When the 6-cation-layer free-standing (10-10) slab of hexagonal wurtzite AlN (P63mc) (under +2% biaxial strain, clean surfaces) is calculated with HSE06 on r²SCAN+rVV10 geometries (remark: not checked against measurements; the k-mesh can miss a band edge), the VBM depth below the mean vacuum level of the two faces is 6.35 eV, the electron affinity E_vac − EC (avg. of both sides) is 2.11 eV and the theoretical E_gap (counting any surface states) is 4.2 eV.
When an isolated slab with 5 metal-atom layers built from bulk P21/c Hf0.5Zr0.5O2 in the (111) orientation (Hf and Zr on alternating planes, each surface covered with 3 NH3 per 49 Å² cell) is calculated with r²SCAN+rVV10 (remark: the same calculation in HSE06 missed its lab check; sensitive to the arrangement of H; the k-mesh can miss a band edge), the ionisation energy I from bulk Ev at the face with higher E_vac is 5.09 eV and the bulk-based ionization potential (IP) of the surface with lower E_vac is 4.50 eV.
When an unsupported 4-cation-layer slab model of the rutile (P42/mnm) TiO2 (110) surface (before adsorption) is calculated with one-shot HSE06 on r²SCAN+rVV10 orbitals and geometries (remark: not checked against measurements; the k-mesh can miss a band edge), the VBM depth below the mean vacuum level of the two faces is 8.40 eV.
When a free-standing (110) film of 8 cation layers cut from monoclinic (P21/c) ZrO2 (at +1.5% biaxial strain, bare) is calculated with r²SCAN+rVV10 (remark: not checked against measurements; the k-mesh can miss a band edge), the VBM depth below the mean vacuum level of the two faces is 6.12 eV, the electron affinity E_vac − EC (avg. of both sides) is 1.91 eV and the theoretical E_gap (counting any surface states) is 4.2 eV.
When an isolated slab with 8 metal-atom layers built from bulk ferroelectric Pca21 HfO2 in the (110) orientation (P ∥ c, 2 H2O(ads) per face, 36 Å² cell) is calculated with r²SCAN+rVV10 (remark: not checked against measurements; sensitive to the arrangement of H; the k-mesh can miss a band edge), the VBM depth below the mean vacuum level of the two faces is 6.80 eV, the electron affinity E_vac − EC (avg. of both sides) is 1.73 eV and the theoretical E_gap (counting any surface states) is 5.1 eV.
When a free-standing (0001) film of 10 cation layers cut from layered hexagonal (P63/mmc) ZnO (indices in the a, b, c = 3.4, 3.4, 4.4 Å setting, adsorbate-free) is calculated with r²SCAN+rVV10 (remark: the same calculation in HSE06 missed its lab check; the k-mesh can miss a band edge), the ionisation potential from the bulk valence band maximum averaged over the two faces is 5.70 eV.